Simulation summary

| Compound | Case | Functional | Remark | Principal value of A(⁶⁹Ga) closest to zero [MHz] | Intermediate-magnitude principal value of the ⁶⁹Ga hyperfine tensor [MHz] | ⁶⁹Ga A-tensor eigenvalue of largest magnitude [MHz] |
|---|---|---|---|---|---|---|
| GaN | silicon–vacancy complex (Si$_{\mathrm{Ga}}$–V$_{\mathrm{Ga}}$), charge 0, spin 1, about C1 symmetry, nucleus: Ga with 4 N at 1.92 to 1.95 Å, 1.92 Å from the atom with the most spin | HSE | the ground state is unsure; the isotropic part lacks core polarization | -50.6 | -51.8 | -52.3 |